First-principles data

[r2SCAN] N1 O1 Se2 Tb3 (C2/m), at T = 600 K: phonon thermal conductivity along the a axis = 1.7 W/m·K, phonon thermal conductivity along b = 3.1 W/m·K, lattice thermal conductivity along [001] = 1.5 W/m·K
[r2SCAN+rVV10] δ-GeS₂ (I4₁/acd), at T = 600 K: lattice thermal conductivity = 1.0 W/m·K, phonon thermal conductivity of the isotopically pure crystal = 1.0 W/m·K, lattice thermal conductivity of a polycrystal with 100 nm grains = 0.87 W/m·K, lattice thermal diffusivity = 0.61 mm²/s, constant-volume heat capacity = 1.67 MJ/(m³ K), heat-capacity-weighted anharmonic linewidth (% of frequency) = 2.2
[r2SCAN+rVV10] La4 N2 S3 (C2/m), at T = 600 K: phonon thermal conductivity along the a axis = 2.3 W/m·K, phonon thermal conductivity along b = 4.2 W/m·K, lattice thermal conductivity along [001] = 2.9 W/m·K
[r2SCAN] AgZnMn4Se8 (F-43m), at 300 K (remark: metallic, and in good metals electrons carry most of the heat; the lattice part leaves out scattering by electrons, so may be too high): lattice thermal conductivity = 2.3 W/m·K, phonon thermal conductivity of the isotopically pure crystal = 2.3 W/m·K, lattice thermal conductivity of a polycrystal with 100 nm grains = 1.5 W/m·K, lattice thermal diffusivity = 1.3 mm²/s, constant-volume heat capacity = 1.81 MJ/(m³ K), heat-capacity-weighted anharmonic linewidth (% of frequency) = 2.2
[r2SCAN+rVV10] Ge1 Te6 Ti1 (C2/m), at T = 600 K: phonon thermal conductivity along the a axis = 0.28 W/m·K, phonon thermal conductivity along b = 1.9 W/m·K, lattice thermal conductivity along [001] = 0.40 W/m·K
[r2SCAN] NbRuSb half-Heusler, at T = 600 K: lattice thermal conductivity = 11 W/m·K, phonon thermal conductivity of the isotopically pure crystal = 11 W/m·K, lattice thermal conductivity of a polycrystal with 100 nm grains = 7.7 W/m·K, lattice thermal diffusivity = 5.4 mm²/s, constant-volume heat capacity = 2.09 MJ/(m³ K), heat-capacity-weighted anharmonic linewidth (% of frequency) = 0.75
[r2SCAN] ordered BeTe₀.₅S₀.₅ (I4̄2d), at T = 600 K: lattice thermal conductivity = 14 W/m·K, phonon thermal conductivity of the isotopically pure crystal = 14 W/m·K, lattice thermal conductivity of a polycrystal with 100 nm grains = 6.5 W/m·K, lattice thermal diffusivity = 6.3 mm²/s, constant-volume heat capacity = 2.13 MJ/(m³ K), heat-capacity-weighted anharmonic linewidth (% of frequency) = 1.2
[r2SCAN] Na3 O4 Ru1 (C2/m), at T = 300 K: phonon thermal conductivity along the a axis = 2.3 W/m·K, phonon thermal conductivity along b = 1.9 W/m·K, lattice thermal conductivity along [001] = 2.4 W/m·K